cubic AlSb [F-43m], under (111)[-1-12] shear, all other stress components relaxed by r²SCAN => minimum Al–Sb distance at maximum stress among atoms that are neighbors in the unstrained crystal 2.61 Å, longest Al-Sb distance at maximum stress among pairs that are neighbours in the undeformed lattice 2.80 Å